Simulation summary

## cobalt-doped ZnO, hexagonal BN-like polymorph with planarity enforced, 4.17% cation-site doping, zero stress, one Zn46Co2O48 special quasirandom structure (SQS)
r2SCAN+rVV10 results
mean net Bader charge of Zn: 1.31 e
mean net Bader charge of Co: 1.29 e
mean net Bader charge of O: -1.31 e

## cubic rocksalt (B1) Zn0.67Mg0.33O with 4.17% strontium substitution on the cation sublattice, zero stress, one Zn30Mg16Sr2O48 special quasirandom structure (SQS)
r2SCAN+rVV10 results
mean net Bader charge of Zn: 1.31 e
mean net Bader charge of Mg: 1.75 e
mean net Bader charge of Sr: 1.50 e
mean net Bader charge of O: -1.47 e